Simulation summary

DFT-PBEsol gives Al3PtMn2 (Pmmm, no. 47) (parallel magnetic moments) a theoretical energy gap of 0.00 eV.
DFT (LDA) gives CoScC (P4_2/mmc, no. 131) (FM ordering) (remark: doubtful) a net spin moment of 0.00 μ_B/atom.
GLLB-SC predicts that chalcopyrite magnesium germanium arsenide (biaxially strained by +1.2% in the (100) plane) has a directional harmonic mean hole mass ⟨1/mh*⟩⁻¹ of 0.217 m_0.
DFT (r2SCAN) predicts that ZnCu2Br2I2 (P1, no. 1) has a static εr of 6.6.